Calculated properties

| crystal | space group | system | theory | remark | log10 of the equilibrium concentration of dissolved B in atoms per host atom at 400 °C | log10 of the equilibrium concentration of dissolved B in atoms per host atom at 800 °C |
|---|---|---|---|---|---|---|
| Ta | P4₂/mnm, no. 136 | B bound to a monovacancy, minimum-energy Ta site, vacancies in thermal equilibrium, B₂H₆ and H₂ each at 1 bar, with no compound allowed to form | r2SCAN+rVV10 on rescaled r2SCAN geometries | not checked against measurements; beyond the dilute limit, so only a formal value | 0.0 | 2.4 |